Simulation summary

| Compound | Case | Method | Remark | Result |
|---|---|---|---|---|
| CoSi$_{2}$(111) (CaF2 structure type, Si termination) + 1 adsorbed Ru atom per surface unit of the calculation | surface termination: first layer 0.77 Å above second layer ((Co)), surface unit cell area 147 Å² | PBEsol + Boltzmann transport | the same calculation in r2SCAN missed its lab check on pure metals | diffuseness 1 - p of electron scattering (share of drift momentum lost, 0 if specular) 0.707; added resistivity times thickness per surface of a thick film 13.14 μΩ cm nm; diffuse-scattering cross-section per defect 54.7 Å²; rise in resistivity times thickness over the clean surface's, scaled to one defect per nm² 10.17 μΩ cm nm |
| acac_ad + HCOOH_ad → Hacac_ad + HCOO_ad on the (10$\bar{1}$1) surface of Ru | Hacac: acetylacetone (enol), acac: acetylacetonate | optB88-vdW//rev-vdW-DF2 | not checked against measurements | reaction energy (each species adsorbed separately) -0.30 eV |
| unimolecular decomposition PdOBr⁻ → O + PdBr⁻ in vacuum | - | ωB97M-V//ωB97X-D3(BJ) | not checked against measurements | dissociation energy at 0 K 3.44 eV |
| CH$_{2}$OH adspecies on the Si termination of tetragonal WSi$_{2}$(112) | - | r2SCAN+rVV10//rev-vdW-DF2 | the same calculation in rev-vdW-DF2 missed its lab check | formation energy (against CH4(g), H2O(g) and H2(g)) 0.61 eV |
| the gas-phase reaction Fe(CO)4(PMe3) → Fe(CO)4 + PMe3 | - | a collision-limit estimate on ωB97M-V//PBE0-D3(BJ) | not checked against measurements; unsure, as CCSD(T) disagrees; a ground state's spin is unsure | log10 of an upper bound on the high-pressure rate constant in s⁻¹ (200 °C) 0.4; log10 of an upper bound on the high-pressure rate constant in s⁻¹ (300 °C) 4.0; log10 of an upper bound on the high-pressure rate constant in s⁻¹ (400 °C) 6.5 |
| dissociation step *Al(C$_{2}$H$_{5}$)Cl → *AlCl + *C$_{2}$H$_{5}$ on the (110) facet of NiAl terminated by both Al and Ni | - | harmonic transition-state theory on r2SCAN+rVV10//rev-vdW-DF2 | the same calculation in rev-vdW-DF2 missed its lab check on barriers | log10 of the forward rate constant in s⁻¹ (200 °C) 5.3; log10 of the forward rate constant in s⁻¹ (300 °C) 6.5; log10 of the forward rate constant in s⁻¹ (400 °C) 7.3; log10 of the backward rate constant in s⁻¹ (300 °C, per site at unit coverages) 11.7 |
| gaseous Ir(acac)(chd) | name: (acetylacetonato)(1,3-cyclohexadiene)iridium | ωB97M-V//ωB97X-D3(BJ) | - | Ir 5d share of the orbital emptied by vertical ionization 86 %; Ir 6s share of the orbital emptied by vertical ionization 9 %; root-mean-square radius of the orbital emptied by vertical ionization 1.2 Å |
| gas-phase reaction TaO(OMe)3 → TaO(OMe)2 + OMe | - | a collision-limit estimate on r2SCAN-D4//PBE0-D3(BJ) | not checked against measurements | log10 of an upper bound on the high-pressure rate constant in s⁻¹ (200 °C) -31.0; log10 of an upper bound on the high-pressure rate constant in s⁻¹ (300 °C) -22.2; log10 of an upper bound on the high-pressure rate constant in s⁻¹ (400 °C) -16.0 |